Computed values

| Formula | Symmetry | Case | Functional | Remark | Result |
|---|---|---|---|---|---|
| Mg3Sc | P63/mmc | - | rev-vdW-DF2 | doubtful: the cell isn't fully relaxed | density of states within about 0.2 eV of the Fermi level 0.878 states/eV per atom |
| Ga3Al2P4Bi | R3m | - | SOGGA | - | density of states within about 0.2 eV of the Fermi level 0.128 states/eV per atom |
| CdCuO2 | I-42d | - | DFT-LDA | - | density of states within about 0.2 eV of the Fermi level 0.645 states/eV per atom; spin polarisation near the Fermi level -32.70 %; largest spin moment on one atom 0.484 μB |
| TiPdCu2 | Pmmn | on the lattice of TiPdAu2 | DFT (PBEsol) | - | density of states within about 0.2 eV of the Fermi level 0.705 states/eV per atom |
| NbFeCoSi | F-43m | - | PBEsol+SOC | - | density of states within about 0.2 eV of the Fermi level 0.322 states/eV per atom; largest spin moment on one atom 1.089 μB; largest orbital moment on one atom, in size 0.038 μB |
| CaCuO2 | P4/mmm | -0.75% uniaxial strain along [110] | r2SCAN meta-GGA | - | density of states within about 0.2 eV of the Fermi level 0.171 states/eV per atom; mean Fermi velocity 6.859 10⁵ m/s; energy relative to the unstrained cell 0.686 meV/atom; uniaxial stress, positive in tension -2.537 GPa |
| MoRuNi2 | I-4m2 | - | AM05 | - | density of states within about 0.2 eV of the Fermi level 1.002 states/eV per atom; mean Fermi velocity 2.671 10⁵ m/s |
| InSnSb | P3m1 | - | DFT-LDA | - | density of states within about 0.2 eV of the Fermi level 0.399 states/eV per atom; mean Fermi velocity 8.868 10⁵ m/s |